formula  symmetry  case  theory  result
Ga4In2O9  C2/c  -  r²SCAN  calculated band gap E_g 2.62 eV
Hg2MgS4Zn  P2221  -  r²SCAN  E_form -0.75 eV/atom
Na4Mg4Bi3Sb  Pmc21  -  r2SCAN+rVV10  density ρ 4.78 g/cm³; decomposition energy ΔE_d (compound minus competing phases) 7 meV per atom; cohesive energy 2.40 eV/atom
Fe3Rh  Fm-3m  -  PBEsol  phonon-limited electrical resistivity at room temperature in the lowest-resistivity direction 7.36 μΩ cm; mean spin polarization of the phonon-limited electrical conductivity 74 %; magnitude of the mean phonon-limited current spin polarization 74 %; largest phonon-limited transport spin polarisation along any direction 74 %
Hg3CdAs2I2  Pmc21  -  r2SCAN+rVV10  net spin moment 0.00 μB per atom
PbSnSe2  R-3m  -  r2SCAN+rVV10  density ρ 7.20 g/cm³; decomposition energy ΔE_d (compound minus competing phases) 26 meV per atom; cohesive energy 3.54 eV/atom
LiS2Sb  R-3  -  r²SCAN  E_form -0.77 eV/atom
BNb2O14P3  P1  -  r²SCAN  E_form -2.54 eV/atom
KMg2BiTe  I4mm  -  r2SCAN+rVV10  density ρ 4.30 g/cm³; decomposition energy ΔE_d (compound minus competing phases) 0 meV per atom; cohesive energy 2.71 eV/atom
In7Te10  R32  -  r2SCAN+rVV10  hole effective mass in the heaviest direction 2.75 m_e; VB1–VB2 splitting at the VBM 0.27 eV; closest approach in energy of the next band to the lowest conduction band in the vicinity of the CBM 0.02 eV; smallest separation ΔE_min to the next band for near-edge hole states 0.10 eV; splitting between the spin-up and spin-down conduction band minima 0.00 eV; depth of the highest opposite-spin valence state below the valence band maximum 0.00 eV
BaCaO6Ti2  Pmc21  -  G0W0 with spin-orbit coupling  calculated band gap E_g 4.09 eV
Ba2O3Pd  Immm  -  r²SCAN  density ρ 6.78 g/cm³; cohesive energy 4.98 eV/atom
BPd6Y2  P4/mmm  compare: structure  RPBE  V_RPBE 17.10 Å3/atom; ΔE_f (RPBE) -0.776 eV/atom
GeNi3Ta2  P63/mmc  -  r²SCAN  density ρ 12.80 g/cm³; cohesive energy 5.99 eV/atom; DOS at the Fermi level 0.512 per eV per atom
As9Ge4Mg2Zn3  C2  -  r²SCAN  net spin moment 0.00 μB per atom
Cu3Ge  Cmmm  compare: elements  RPBE  GGA-RPBE energy gap 0.00 eV